Crystal  System  Functional  Remark  Result
SiO2 (amorphous, 4.1 surface OH per nm²)  C atom (in a molecule with no bond to the surface; bonded to 2 H, C and P) of intact adsorbed BuPO3H2, surface concentration Γ = 0.69 nm⁻²  PBEsol ΔSCF on r²SCAN+rVV10 geometries  its lab check passed, but had no case like this; one small patch, and a learned potential made the glass; the surface is metastable, as it has a lower form  core-level C 1s binding energy (from the vacuum level of the adsorbate-free surface, calibrated to one measured line) 290.45 eV
clean Ru(0001) surface  C atom (in C8H24N4Ta; bonded to 3 H and N; one of 8 alike) of the adsorbed product of the step Ta(NMe2)5 → Ta(NMe2)4* + NMe2*, surface concentration Γ = 0.99 nm⁻²  RPBE ΔSCF on r²SCAN+rVV10 geometries  its lab check passed, but had no case like this; the product may have lower forms  core-level C 1s binding energy (from the Fermi level, calibrated to one measured line) 285.63 eV
bare (-111) surface of monoclinic HfO2  C atom (bonded to 3 H and N; C-N 1.46 Å) of intact adsorbed Hf(NMe2)4, surface concentration Γ = 0.76 nm⁻²  r²SCAN ΔSCF on r²SCAN+rVV10 geometries  its lab check passed, but had no case like this  core-level C 1s binding energy (from the vacuum level of the adsorbate-free surface, calibrated to one measured line) 290.84 eV
Al2O3 (amorphous, 7.2 surface OH per nm²)  C atom (bonded to 3 H and Si; C-Si 1.85 Å) of intact adsorbed trimethyl(pyrrolidino)silane, surface concentration Γ = 0.90 nm⁻²  PBEsol ΔSCF on r²SCAN+rVV10 geometries  its lab check passed, but had no case like this; one small patch, and a learned potential made the glass; the surface is metastable, as it has a lower form; a bond of the surface opens  core-level C 1s binding energy (from the vacuum level of the adsorbate-free surface, calibrated to one measured line) 289.39 eV